Simulation summary

With r2SCAN, we obtain for NbCrN in P4/nmm a DOS within ~0.4 eV of E_F of 0.363 states/eV per atom. With HLE17, we obtain for Mn₃Fe₃Ge₂ in Pmmm (1 + 1 superlattice) a DOS within ~0.4 eV of E_F of 0.776 states/eV per atom, a spin polarization around the Fermi energy of -50.72 % and a maximum local spin moment of 3.227 μB. Calculations on TiCu₂ in P6/mmm with WC yield a DOS within ~0.4 eV of E_F of 0.723 states/eV per atom. Calculations on Cr₂Co in Fd3̄m with PBEsol yield a DOS within ~0.4 eV of E_F of 1.101 states/eV per atom. Calculations on MoCoIr₂ in P4/mmm with rVV10 yield a DOS within ~0.4 eV of E_F of 0.988 states/eV per atom. With WC, we obtain for Ta₄MoWFe₂ in P4/mmm (1 + 1 superlattice) a DOS within ~0.4 eV of E_F of 0.720 states/eV per atom, a spin polarization around the Fermi energy of 17.51 % and a maximum local spin moment of 0.886 μB. Calculations on TiNbMoCu in Pmmm (1 + 1 superlattice) with LDA yield a DOS within ~0.4 eV of E_F of 0.883 states/eV per atom. With LDA, we obtain for W2IrCo in P4/mmm a DOS within ~0.4 eV of E_F of 0.634 states/eV per atom. With BEEF-vdW, we obtain for HfTiNb₄ in C2/m (2 + 2 superlattice) a DOS within ~0.4 eV of E_F of 1.478 states/eV per atom. Calculations on NiGe₂ in Fm3̄m with rSCAN yield a DOS within ~0.4 eV of E_F of 0.347 states/eV per atom. Calculations on Ta4ReWMn2 in Pmm2 with TM yield a DOS within ~0.4 eV of E_F of 0.476 states/eV per atom. With r2SCAN, we obtain for Sc₃Pt₂ in P3̄m1 a DOS within ~0.4 eV of E_F of 0.518 states/eV per atom.